When rhombohedral ZrMoN2 (No. 166) is calculated with PET-OMAD-S (machine-learned potential), the lowest ω_opt(Γ) (< 0 if imaginary) is 161.6 cm^-1.

When hexagonal Hf2N2S (No. 194) (-4.5% biaxial strain in the (0001) plane) is calculated with DFT (PBEsol), the mean atomic volume is 13 A^3/atom.

We ran DFT (PBE) on body-centered cubic molybdenum and found that its elastic modulus C44 is 102.5 GPa, its Poisson's ratio from the Hill-averaged bulk and shear moduli is 0.299, its speed of sound (longitudinal, polycrystalline) is 6.424 km s⁻¹, its S-wave velocity of the polycrystalline material is 3.438 km s⁻¹ and its elastic Debye temperature θ_D is 456.0 K. As measured, it has a C44 of 110 GPa (single crystal, 293 K, ultrasonic), a Poisson's ratio of 0.293 (bcc), a longitudinal speed of sound of 6250 m/s (bcc), a transverse speed of sound of 3.35 km/s (298 K) and a Debye temperature of 380 K (bcc, 298 K).

We ran GW (G₀W₀@PBE) on rhombohedral aluminum chloride (AlCl3) (No. 167) and found that its calculated minimum direct band gap is 5.460 eV.

We ran SevenNet-l3i5 (machine-learned potential) on cubic FeIr3 (No. 221) and found that its speed of sound (longitudinal, polycrystalline) is 4.987 km s⁻¹, its S-wave velocity of the polycrystalline material is 2.713 km s⁻¹ and its elastic Debye temperature θ_D is 375.6 K.

When rhombohedral indium oxide (-2.4% biaxial strain in the (0001) plane) is calculated with DFT (PBEsol), the average in-plane stress (tensile positive) is -7.658 GPa.

When orthorhombic zirconium germanate (ZrGeO4) (No. 65) (+2% uniaxial strain along [100]) is calculated with DFT (PBEsol), the first-shell O bond distance (max.) is 2.120 Å and the mean strain normal to the load axis is -0.392 %.

We ran DFT (PBEsol) on cubic LiAg2Sb (No. 225) and found that its a is 6.638 Å, its density is 7.822 g cm⁻³ and its mean nearest-neighbour distance is 2.874 Å.

When trigonal Lu2InGaO6 (No. 164) is calculated with MACE-MPA-0 (machine-learned potential), the mean atomic volume is 14 A^3/atom.

We ran DFT (PBEsol) on cubic Zr4CN3 (No. 221) (-4.5% biaxial strain in the (001) plane, other dimensions held) and found that its mean nearest-neighbour distance is 2.189 Å, its smallest first-neighbour distance of nitrogen is 2.189 Å and its first-shell N bond distance (max.) is 2.292 Å.

When La2CuTiS6 (Fm-3m) is calculated with MACE-MPA-0 (machine-learned potential) (remark: without LO-TO splitting), the highest-frequency Γ mode without LO–TO splitting is 423 cm^-1.

When HfTa4C5 (Immm) (+0.5% uniaxial strain along [001]) is calculated with MACE-MPA-0 (machine-learned potential), the energy relative to the unstrained structure is 0.474 meV/atom and the σ_uniaxial (tensile > 0) is 2.671 GPa.